Simulation summary

Formula	Symmetry	System	Theory	Remark	Result
NH2/NH-terminated β-Si3N4(0001) with 6.0 NH2 nm⁻² and 6.0 NH nm⁻²	-	Al atom (in AlCl2H5HfN3; bonded to 2 N and 2 Cl) of the adsorbed product of the step Hf-N-H* + AlCl3 → Hf-N-AlCl2* + HCl (earlier: HfCl4 binds at N-H and loses Cl as HCl, then NH3 replaces the grafted group's Cl with NH2, releasing HCl (three times)), surface coverage 0.67 nm⁻²	r2SCAN ΔSCF on r2SCAN+rVV10 geometries	not checked against measurements; the product may have lower forms	core-level Al 2p3/2 binding-energy shift (relative to Al bonded to 3 Cl in gaseous AlCl3) -5.17 eV; initial-state part of the Al 2p3/2 shift (relative to Al bonded to 3 Cl in gaseous AlCl3) -3.95 eV; final-state (screening) part of the Al 2p3/2 shift (relative to Al bonded to 3 Cl in gaseous AlCl3) -1.22 eV
an O vacancy in amorphous In-Zn oxide (In:Zn = 1:2)	-	mean over 6 sites with 1 In + 3 Zn around the O site	hybrid DFT (HSE06)	a learned potential made the glass; not checked against measurements; the RPA puts such levels lower in energy; leaves out sites that trap nothing; some of its traps are shallow in r2SCAN, and may ionise in a larger cell	transition level below conduction band (+2/0, after any downhill hop at each charge) -0.38 eV
the reaction Ni(CH2CHCH)(Cp)* → Ni(Cp)* + CH2CHCH* on Si-terminated NiSi2(111)	-	-	RPBE//rev-vdW-DF2	DFT didn't follow the whole path	activation barrier from the adsorbed reactant 0.20 eV
Ti(NMe2)4 adsorbed on Ru(0001), with a full layer of H in fcc hollows	-	coverage 0.99 per nm², reacted: TiC8H25N4 (with H from the surface, unbound)	vdW-DF2	not checked against measurements; other products may be lower	reactive adsorption energy from the gas (negative if exothermic) -1.09 eV
the gas-phase reaction BCl2(NHiPr) → BHCl2 + HN=CMe2	-	-	PBE0-D3(BJ)	not checked against measurements	reaction enthalpy at 298 K 222.7 kJ/mol; reaction entropy at 298 K and 1 bar 177 J/(mol K)
free-standing (100) film of 3 cation layers cut from body-centred tetragonal (P42/mnm) ZnO	-	indexed with a = 5.5 Å, b = 5.5 Å, c = 3.3 Å, no adsorbates	one-shot HSE06 on r2SCAN+rVV10 orbitals and geometries	not checked against measurements; the k-mesh can miss a band edge	electron affinity (from the bulk band edge, mean of both faces) 4.48 eV
O_i in a-InGaZnO4 (quench rate 270 K/ps)	-	at a site where it rests at charge 0 as a peroxide ion, with O bonded to In at 2.17 Å, In at 2.23 Å, In at 2.24 Å, and O bonded to Ga at 1.90 Å, In at 2.25 Å	HSE06 (relaxed in HSE06)	a learned potential made the glass; not checked against measurements, and a related check on crystals missed; one site in one model; a lower form of another sort isn't counted	transition level below conduction band (0/-1) 0.66 eV; transition level below conduction band (-1/-2) 1.53 eV; transition level above valence band (0/-1) 1.81 eV; transition level above valence band (-1/-2) 0.94 eV
Ga2Li3	R-3m	r2SCAN-optimized geometry	LAK + Boltzmann transport with a constant relaxation time	the same calculation in r2SCAN missed its lab check on Hall coefficients for a constant mean free path	ordinary weak-field Hall coefficient at 295 K (negative if electron-like) (field along a) 1.51 ×10⁻¹⁰ m³/C; ordinary weak-field Hall coefficient at 295 K (negative if electron-like) (field along c) 5.75 ×10⁻¹⁰ m³/C; ordinary weak-field Hall coefficient at 295 K (negative if electron-like) (averaged over directions) 2.92 ×10⁻¹⁰ m³/C
clean monoclinic WO3(001)	-	ordered monolayer of the phosphonic acid C4H11O3P (R-PO(OH)2 → RPO3H* + H*, R = butyl, H* on a surface anion), 1.84 molecules/nm², 1 per cell	rev-vdW-DF2	not checked against measurements; protons moved, so the layer isn't quite the equation's product	reaction energy per molecule (from the uncoated surface and the gas, negative if favourable) -2.36 eV; reaction energy per area (from the uncoated surface and the gas, negative if favourable) -4.4 eV/nm²
conversion of adsorbed MoO(CH3)Cl2 and adsorbed hydrogen into adsorbed MoOCl2 and adsorbed CH4 on Mo(110)	-	-	harmonic transition-state theory on r2SCAN+rVV10//rev-vdW-DF2	the same calculation in rev-vdW-DF2 missed its lab check on barriers; a lower path, on which other bonds change too, may exist; the barrier may be far too high, as the path may not begin at the reactant's lowest pose; further bonds break past the saddle	log10 of the backward rate constant in s⁻¹ (300 °C, per site at unit coverages) 0.2
Mg-Si co-doped wurtzite AlN with 16.7% Mg and 16.7% Si on the cation sites	-	(0001) thin film under 0% biaxial strain, one quasirandom Al32Mg8Si8N48 supercell, monodomain state	DFT (r2SCAN)	not checked against measurements	piezoelectric constant e33 1.39 C/m²; piezoelectric constant e31 -0.56 C/m²; piezoelectric constant e15 -0.29 C/m²; piezoelectric constant e31,f of a clamped film -0.97 C/m²
dissociative electron attachment to gas-phase TaF2(NH2) yielding F⁻ and TaF(NH2)	-	-	CCSD(T)//ωB97X-D3(BJ)	not checked against measurements; a ground state's spin is unsure	thermochemical threshold energy at 0 K 3.22 eV
CH3C(CH)N surface species on a CoSi2(111) slab with silicon termination	-	-	r2SCAN+rVV10//rev-vdW-DF2	the same calculation in rev-vdW-DF2 missed its lab check	formation energy (against CH4(g), NH3(g) and H2(g)) 3.02 eV
monoclinic hafnium dioxide	-	F substitutional on O adjacent to a H interstitial (F_{O}–H_{i}), charge 0, on the O site with 3 Hf at 2.04 to 2.14 Å, atom: F with 3 Hf at 2.15 to 2.28 Å and 5 O at 2.52 to 2.64 Å, part of the defect	r2SCAN ΔSCF	such values missed their lab check, which had only other elements	core-level F 1s binding-energy shift (relative to F on O's site at charge +1) -0.62 eV; initial-state part of the F 1s shift (relative to F on O's site at charge +1) -0.50 eV; final-state (screening) part of the F 1s shift (relative to F on O's site at charge +1) -0.12 eV
isolated neutral Sr–Hf atom pair	-	pair energy minus the sum of the isolated-atom energies, lowest state found	scalar-relativistic LDA	not checked against measurements	interaction energy (0.35 Å apart) 9258.7 eV; interaction energy (0.4 Å apart) 6333.8 eV; interaction energy (0.45 Å apart) 4465.3 eV; interaction energy (0.5 Å apart) 3189.9 eV; interaction energy (0.6 Å apart) 1664.6 eV; interaction energy (0.7 Å apart) 937.2 eV
Ru-for-Al substitution at the (112)[1-10] symmetric tilt grain boundary in the θ phase CuAl2	-	one solute per 0.83 nm² of boundary area	DFT (r2SCAN)	not checked against measurements; a lower, rearranged form isn't counted; the fracture surfaces are metastable	Rice-Wang change in the work of separation per solute atom (negative if embrittling) (solute at its most stable site on either fracture surface) 0.13 eV; change in the work of separation per area (solute at its most stable site on either fracture surface) 0.03 J/m²; free-surface segregation energy from a substitutional site in bulk CuAl2 (negative if bound) (solute at its most stable site on either fracture surface) -0.92 eV
CO adlayer on the Si-terminated RhSi(011) surface (MnP-type structure, axes b < a < c)	-	supercell area of 1.58 nm²	RPBE//rev-vdW-DF2	not checked against measurements; at best metastable in rev-vdW-DF2	mean adsorption energy per adsorbate (negative if bound) (12.6 per nm²) -0.17 eV
amorphous SiO2 surface with an OH density of 4.1 nm⁻²	-	(2,4-dimethylpentadienyl)(ethylcyclopentadienyl)ruthenium adsorbed, surface cell area 1.45 nm²	r2SCAN+rVV10	not checked against measurements; one patch of a glass that a learned potential made; the slab has a lower form	molecular adsorption energy (negative if bound) -1.24 eV
gaseous GeCl3(py)	-	name: trichloro(pyridine)germanium	ωB97M-V//ωB97X-D3(BJ)	not checked against measurements	adiabatic ionization energy 5.80 eV
Al (aluminium)	Fm-3m	randomly distributed substitutional Si on Al sites, 2.9 defects per 100 lattice sites	DFT (PBEsol)	-	density 2.78 g/cm³; volume change from the perfect crystal with as many sites (uncertain by 0.5 points or more) -0.5 %
the gas-phase dissociative ionization e⁻ + GeMe3(iPr) → GeMe3⁺ + iPr + 2 e⁻	-	-	ωB97M-V//ωB97X-D3(BJ)	not checked against measurements	thermochemical threshold energy at 0 K 9.37 eV
a stack of amorphous SiO2 between W(110) electrodes with 1.8 more O per nm²	-	interface 2	LAK	one small model of the interface; the same calculation in HSE06 failed its lab check	electron barrier from the Fermi level to the oxide's CBM 2.33 eV
one Ag atom on free-standing graphene with a single C vacancy, at 2% biaxial tension	-	-	rev-vdW-DF2 on r2SCAN+rVV10 geometries	not checked against measurements	barrier to pass through the sheet from where it lands 2.35 eV
H-terminated Si(001)-(2×1) except at the reaction site	-	reaction SiCl4(g) → SiCl3* + Cl* (dissociative adsorption) at the two atoms of one dimer (bare Ge and bare Ge), 2.36 nm² supercell	rev-vdW-DF2//r2SCAN+rVV10	r2SCAN+rVV10 missed its lab check on barriers	activation barrier (from the adsorbed state) 0.52 eV; transition-state energy (relative to the separated reactants) 0.11 eV; reverse barrier 1.72 eV; overall barrier (largest rise from any state to a later one) 0.52 eV
gaseous SnMe3(OAc)	-	name: (acetato)trimethyltin	r2SCAN-D4//ωB97X-D3(BJ)	not checked against measurements	vertical ionization energy 8.96 eV; adiabatic ionization energy 8.06 eV
CdTe	F-43m	coherent twin boundary on (111), a rotation twin, under 3% compressive strain along the plane's normal, counting the work against that constant stress	HSE06 on r2SCAN geometries	not checked against measurements	fault energy 6.2 mJ/m²
gaseous FeO2⁻	-	sextet, anion of: iron dioxide	ωB97X-D3(BJ)	a ground state's spin is unsure	Hirshfeld charge on the Fe atom 0.29 e; Hirshfeld charge on each O atom -0.64 e; Hirshfeld spin population on the Fe atom 4.07; Hirshfeld spin population on each O atom 0.47
amorphous multicomponent oxide with In, Ga and Zn cations in a mole ratio of 3:2:1	-	O vacancy (charge +1; the missing O was bonded to 3 In and 1 Ga; nearest metals Ga at 1.8 Å, In at 2.3 Å, In at 2.6 Å, In at 2.7 Å and In at 3.7 Å)	hybrid DFT (HSE06)	not checked against measurements; a learned potential made the glass	energy relative to the mean of the two neighbouring charge states (positive if this form is never stable) 0.73 eV
Hf(HCl)(NH2)Cl2 adsorbed on Hf/N-terminated HfN(100)	-	-	rev-vdW-DF2	the program warned about an electronic state	Hf-N bond length within the adsorbate 2.19 Å; N-H bond length within the adsorbate 1.03 Å
dissociative ionization of gas-phase SiOI2 by electron impact to give SiOI⁺ + I + 2e⁻	-	-	PBE0-D3(BJ)//ωB97X-D3(BJ)	not checked against measurements	thermochemical threshold energy at 0 K 11.54 eV
the gas-phase dissociative ionization e⁻ + BHCl2 → BHCl + Cl⁺ + 2 e⁻	-	-	CCSD(T)//ωB97X-D3(BJ)	not checked against measurements	thermochemical threshold energy at 0 K 18.08 eV
undoped tetragonal Hf0.5Zr0.5O2 (P42/nmc) with charge-uncompensated vacancies on 1.56% of O sites	-	film constrained in plane to the (111) net of the polar phase, biaxially strained by -2%, own lowest-energy orientation, alloy modeled by one Hf16Zr16O63 SQS	DFT (PBEsol)	not checked against measurements; the tetragonal cell is distorted, and is tetragonal only on average	shortest edge of the pseudocubic cell 5.109 Å; middle edge of the pseudocubic cell 5.111 Å; longest edge of the pseudocubic cell 5.254 Å